- Zn26GeS27 (space group F-43m): r2SCANh crystal density 4.09 g/cc, decomposition energy ΔE_d (compound minus competing phases) 30 meV atom⁻¹
- GaCdSbTe (space group R3m), interstitial Cu atom: a hydrogen-like model (on r2SCAN+rVV10's band mass) (remark: a hydrogen-like estimate) donor level below the CBM 0.00 eV, trap depth of the deepest defect level, relative to the nearest band edge 0.00 eV
- AlGaP2 (space group P-4m2): r2SCAN meta-GGA V/N 20.4 Å³ per atom
- Al8Ga8SbAs8P7 (space group P1): r2SCANh calculated E_g (with SOC) 2.03 eV, crystal density 4.05 g/cc, decomposition energy ΔE_d (compound minus competing phases) 39 meV atom⁻¹